Compound & System & Method & Remark & Electric quadrupole interaction constant C_Q(⁶⁷Zn) [MHz] \\
\hline
amorphous InGaZnO4 (cooled at 3 K/ps) & Zn atom (bonded to 4 O; 3.99 Å from the defect) at an O vacancy (charge +2; the missing O was bonded to 2 In and 2 Ga; nearest metals Ga at 2.0 Å, Ga at 2.3 Å, In at 2.5 Å, In at 2.5 Å and Ga at 3.0 Å) & LAK on r2SCAN geometries & such values missed their lab check; a learned potential made the glass & -15.2 \\